- BN in P-6m2, sheet, 1 layer: r2SCAN electron affinity 0.80 eV [lab value: BN (cubic, F-43m): electron affinity = -0.3 eV]
- Cs2FCl in P4/mbm: PBEsol highest zone-centre vibration of the computed cell 214.4 cm⁻¹
- Al8YK in C2/m: PET-OMat-S (machine-learned potential) formation energy -0.10 eV/atom
- GaCuAsBr in R3m: PBE+D4 calculated band gap 0.24 eV
- NbTaP2 in Imm2: optB88-vdW formation energy -0.95 eV/atom
- AgTi2 in I4/mmm, (110) surface plane, 10.4 Å film: WC (remark: doubtful: it includes the strain energy of another functional's geometry) surface energy 2.04 J/m2
- PtSnSSe3 in Pm, 2D form, 1 layer: PBE+D3(BJ) (remark: doubtful) ionization potential 5.31 eV
- AlGaSb2 in Pm, Si on the Ga site (site 2 of 3), 1 in 6: r²SCAN+rVV10 (remark: doubtful: it includes the strain energy of another functional's geometry) substitution energy 1.50 eV